Simulation summary

[ωB97M-V//r2SCAN+rVV10 with a CCSD(T) cluster correction] Si(001)-(2×1)-Cl surface, reaction PH3(g) + Cl* → PH2* + HCl(g) (exchange with a surface group; the two bonds swap partners) at a surface Si atom, periodic surface cell, 2.36 nm² (remark: not checked against measurements): reverse reaction barrier, largest minimum-to-saddle-point rise = 0.29 eV